DFT results

## EuCdPH (R3̄m, No. 166)
r2SCAN results
ρ: 6.05 g cm⁻³
energy above the convex hull of competing phases: 33 meV/atom
energy of cohesion: 2.94 eV/atom
density of states at the Fermi level: 0.21 per eV per atom

## U₂W₃Si₄ (P2₁/c, No. 14)
r2SCAN results
ρ: 12.55 g cm⁻³
energy above the convex hull of competing phases: -43 meV/atom
energy of cohesion: 6.29 eV/atom
density of states at the Fermi level: 0.67 per eV per atom